First-principles data

BaCuAgGe2 [I-4m2] by r2SCAN -> reflection dip wavelength λ_dip 720 nm, reflectance R(λ_dip) 38 %